Compound; Theory; Remark; Calculated optical band gap (Tauc) [eV]; Real part of the refractive index at 633 nm
amorphous La0.46Hf0.38Si0.16OxNy (N/(N+O) = 0.06); r2SCAN with HSE06's shift; a learned potential made the glass; 4.711; 2.017
amorphous Nb0.59Ti0.32Ge0.09O2.295; r2SCAN with HSE06's shift; a learned potential made the glass; 4.127; 2.214
amorphous Al58Si24Zr18 oxide; r2SCAN with HSE06's shift; a learned potential made the glass; 5.537; 1.733
amorphous Si0.58Al0.24Sr0.11B0.07O1.735; r2SCAN with HSE06's shift; a learned potential made the glass; 6.881; 1.529
amorphous Si56Mg23Al13B8 oxide; r2SCAN with HSE06's shift; a learned potential made the glass; 6.376; 1.543
amorphous Si0.4Al0.33Hf0.27O1.835; r2SCAN with HSE06's shift; a learned potential made the glass; 6.055; 1.684
amorphous Si0.65Al0.13Y0.13B0.09O1.825; r2SCAN with HSE06's shift; a learned potential made the glass; 6.712; 1.561
amorphous Nb0.65Ti0.35O2.325; r2SCAN with HSE06's shift; a learned potential made the glass; 4.119; 2.248